Calculated properties

Calculations on LiCaCd$_{2}$ (space group Fm$\bar{3}$m, #225) (wavelength: 350, thickness: 10) with PBEsol, from the optical spectrum yield a free-carrier plasma energy of 6.09 eV.
Calculations on Ti$_{2}$COF (space group P3m1, #156) with r²SCAN+rVV10, from the optical spectrum yield a free-carrier plasma energy of 3.37 eV.
Calculations on LiGa$_{2}$Al$_{2}$ (space group I4/mmm, #139) with r²SCAN, from the optical spectrum yield a free-carrier plasma energy of 9.52 eV.
With r²SCAN+rVV10, from the optical spectrum, we obtain for In$_{3}$TaF$_{6}$ (space group P$\bar{3}$1m, #162) a free-carrier plasma energy of 5.71 eV.